Simulation summary

r2SCAN meta-GGA predicts that CScZr in F-43m has a magnetization M of 0.00 μB/atom.
r2SCAN meta-GGA gives the (0001) surface of Hf<sub>3</sub>NSi<sub>3</sub>TaW in P-6c2 a surface energy σ of 2.46 J m⁻².
r2SCAN+rVV10 gives the (111) surface of Cl<sub>2</sub>HfSe<sub>2</sub> in C2/m a surface energy σ of 0.25 J m⁻².
r2SCAN+U+rVV10 predicts that Co4(TeO6)(TeO3) in P-3 has an elastic shear modulus of 41 GPa and a Young's modulus (Y) of 105 GPa.
r2SCAN meta-GGA predicts that Hf<sub>2</sub>Pt<sub>2</sub>Ru<sub>5</sub>Zr<sub>4</sub> in I4/mmm has a theoretical density of 11.95 g/cm³, a decomposition energy (negative if stable) of 36 meV/atom, an E<sub>coh</sub> of 6.85 eV/atom and a total density of states (TDOS) at E<sub>F</sub> of 0.26 per eV per atom.
r2SCANh gives W24N47F in C2 a computed band gap of 0.95 eV.
r2SCAN meta-GGA gives B<sub>4</sub>GaMo<sub>4</sub> in P-4m2 a bulk modulus K of 283 GPa.
r2SCAN meta-GGA predicts that Ca2PtSi in Cmcm has a formation energy from the elements of -0.84 eV/atom.
r2SCAN meta-GGA gives N<sub>2</sub>ScTi<sub>3</sub> in P6<sub>3</sub>/mmc an elastic shear modulus of 95 GPa and a Young's modulus (Y) of 240 GPa.
r2SCAN meta-GGA gives InTe<sub>3</sub>W<sub>3</sub> in P6<sub>3</sub>/m a volume of 26.6 Å^3/atom.
r2SCAN+rVV10 predicts that BaLa<sub>2</sub>Te<sub>5</sub>Zn in I4/mcm has a magnetization M of 0.00 μB/atom.
RPBE predicts that the (01-18) surface of HfN<sub>4</sub>ScTi<sub>2</sub> in R-3m (slab: large) has a ΔE_OH* (RPBE) of -1.53 eV.